| formula | space group | system | functional | remark | result |
|---|---|---|---|---|---|
| In6P5N | P31m | - | DFT-HSE06 | - | calculated energy band gap 0.73 eV |
| Al2PAs | R3m | +1% biaxial strain in (0001), no Poisson relaxation | DFT-PBEsol | without LO-TO splitting | highest-frequency Γ mode without LO–TO splitting 409 cm⁻¹ |
| Co3Cu3Sn2 | R-3m | - | PET-OMat-S (machine-learned potential) | - | softest optical mode frequency at q = 0 (negative if unstable) 34.42 cm⁻¹ |
| GeSi7 | Pmm2 | under an applied pressure of 4 GPa | DFT-PBEsol | - | lattice parameter a 3.815 Å; lattice parameter b 7.628 Å; unit cell dimension c 5.375 Å; density 2.858 g/cm^3; mean distance to the closest neighbouring atom 2.326 Å; minimum first-shell coordination distance d_min of Ge 2.355 Å |